With B3LYP-D4/C-PCM with 12 explicit outer waters, we obtain for the dication [Co(CH₄N₂S)(H₂O)₅]²⁺ in water (octahedral, quartet, ligand bound by 1 S; ligand, in any protonation state: thiourea) (remark: a structure keeps a stray imaginary mode) a mean bond length from Co to the ligand's S of 2.456 Å, a mean bond length from Co to water of 2.159 Å, a number of hydrogen bonds donated to the outer waters of 11 and a number of hydrogen bonds accepted from the outer waters of 3.